Calculated properties

hybrid DFT (HSE06) predicts that TiV2Ru in F-43m, no. 216 (P = 9 GPa) has a calculated E_gap of 0.00 eV.